Calculated properties

Compound  System  Functional  Remark  Result
non-crystalline In-Ga oxide of metal composition In:Ga = 3:1  O atom (bonded to 1 In and 2 Ga at 1.85 to 2.20 Å), quenched structure 3, no defects  r2SCAN meta-GGA  such values missed their lab check; a learned potential made the glass  NQCC C_Q for ¹⁷O 4.46 MHz; asymmetry ηQ of the quadrupole coupling tensor 0.59
a-Al2O3 slab with 7.2 surface OH per nm²  reaction Ru(dmbd)(CO)3 → Ru(dmbd)(CO)2* + CO (Ru(dmbd)(CO)3 = tricarbonyl(2,3-dimethylbutadiene)ruthenium), lateral cell area: 1.11 nm²  rev-vdW-DF2//r2SCAN+rVV10  not checked against measurements; one patch of a glass that a learned potential made; the slab has a lower form  E(adsorbed products) − E(separated reactants) 0.30 eV; net reaction energy with reactants and products at infinite separation 0.44 eV; product desorption energy 0.14 eV
reaction [Fe(C3H4N2)(H2O)5]³⁺ + C3H4N2 ⇌ [Fe(C3H4N2)2(H2O)4]³⁺ + H2O in aqueous solution  ligand, in any protonation state: imidazole  PBE0-D3(BJ)/SMD//B3LYP-D4 with no outer waters  the same calculation in ωB97M-V/SMD missed its lab check; the method's mean absolute error on like measurements is 8.8 log units  common logarithm of the equilibrium binding constant at 25 °C 6.6
(101) surface of α-cristobalite SiO2 with a single-silanol density of 4.9 nm⁻²  Al atom (in C6H19AlN3; bonded to 3 N, and to O of the surface) of reacted Al(NMe2)3 (turned into C6H19AlN3 (with H from the slab, on O)), at a coverage of 0.61/nm²  r2SCAN ΔSCF on r2SCAN+rVV10 geometries  not checked against measurements; other products may be lower  core-level Al 2p3/2 binding-energy shift (relative to Al bonded to 3 N in gaseous Al(NMe2)3) 0.38 eV; initial-state part of the Al 2p3/2 shift (relative to Al bonded to 3 N in gaseous Al(NMe2)3) 0.84 eV; final-state (screening) part of the Al 2p3/2 shift (relative to Al bonded to 3 N in gaseous Al(NMe2)3) -0.46 eV
the aqueous reaction NH2OH + Si(OH)3(OAl(OH)2(H2O)) → Al(OH)2(ONH2)(H2O) + Si(OH)4  undissociated molecules at 1 mol/L in pure water, no explicit solvent  ωB97M-V/SMD//B3LYP-D4  checked against only a few measurements  reaction free energy at 25 °C -6.5 kJ mol⁻¹; electronic energy difference ΔEel (products minus reactants) -3.4 kJ mol⁻¹
gaseous WOS⁺  doublet, cation of: oxosulfidotungsten  ωB97X-D3(BJ)  -  d(W–O) 1.656 Å; d(W–S) 2.066 Å; O–W–S interatomic angle 104 degrees
bare Pt(111) surface  reaction HfCp2Me2 → Hf(C5H5)Me2* + C5H5* (HfCp2Me2 = bis(cyclopentadienyl)dimethylhafnium), 1.07 nm² surface unit cell, gas-phase pressure of 10 Pa  transition-state theory on optB88-vdW//r2SCAN+rVV10  r2SCAN+rVV10 missed its lab check on sticking probabilities; a higher saddle may lie on the way; a lower, reacted state exists; its electronic state is in doubt  base-10 logarithm of the unimolecular rate constant from the adsorbed state in s⁻¹ at 250 °C 11.7
single Cu adatom on bare rutile TiO2(110)  -  transition-state theory on rev-vdW-DF2 with r2SCAN+rVV10's prefactor  the same calculation in r2SCAN+rVV10 missed its lab check on barriers; depends on the slab's thickness  adatom hop rate per path along the second-easiest diffusion direction at 25 °C 3.6e-08 s⁻¹; adatom hop rate per path along the second-easiest diffusion direction at 100 °C 0.00042 s⁻¹; adatom hop rate per path along the second-easiest diffusion direction at 250 °C 18 s⁻¹; adatom hop rate per path along the second-easiest diffusion direction at 400 °C 6900 s⁻¹